Simulation summary

reaction Al(CH3CH(CH2)CH3)2(N(CH3)2)* → Al(CH3CH(CH2)CH3)(N(CH3)2)* + CH3CH(CH2)CH3* on Al/Sc-terminated Al3Sc(111)
functional: rev-vdW-DF2
Al-C distance in the transition state (breaking bond): 2.95 Å
magnitude of the transition state's imaginary frequency (rigid slab): 83 cm-1
net Bader charge on the adsorbate in the transition state: -1.14 e
zero-point correction to the forward barrier: -0.01 eV

*AlH(CH3)2F → *AlH(CH3)F + *CH3 on the Al-terminated (110) facet of Al3Ta
functional: rev-vdW-DF2
Al-C distance in the transition state (breaking bond): 2.59 Å
magnitude of the transition state's imaginary frequency (rigid slab): 93 cm-1
zero-point correction to the forward barrier: 0.00 eV

reaction AlCpI* → AlI* + (Cp)* on Al-terminated γ-TiAl(110)
functional: rev-vdW-DF2
Al-C distance in the transition state (breaking bond): 2.73 Å
magnitude of the transition state's imaginary frequency (rigid slab): 13 cm-1
net Bader charge on the adsorbate in the transition state: -0.98 e
zero-point correction to the forward barrier: -0.02 eV

Al(CH3)2* → Al(CH3)* + CH3* on Al-terminated θ-CuAl2(001)
functional: rev-vdW-DF2
Al-C distance in the transition state (breaking bond): 2.68 Å
magnitude of the transition state's imaginary frequency (rigid slab): 70 cm-1
zero-point correction to the forward barrier: -0.01 eV